Simulation summary

Q: What does GGA-PBEsol give for a substitutional Nb impurity at the Cd site in rocksalt cadmium(II) selenide (1 in 16) (remark: doubtful)?
A: The energy of substitution is 0.28 eV.

Q: What does GGA-PBEsol give for a neutral Ca antisite on the Mg site in tetragonal CaMgLa₂ (No. 99) (32-atom cell)?
A: The DOS within ~0.4 eV of EF is 1.196 states/eV per atom.